Q: What does r2SCAN+rVV10 give for Cs4BiH (space group C2/c)?
A: The electron occupation of the 5p subshell per cesium atom is 6.0, the occupied Cs 5p band centre relative to the VBM is -10.13 eV, the electron occupation of the 6s subshell per bismuth atom is 1.8, the occupied Bi 6s band centre relative to the VBM is -8.89 eV, the electron occupation of the 6p subshell per bismuth atom is 4.7 and the occupied Bi 6p band centre relative to the VBM is -0.38 eV.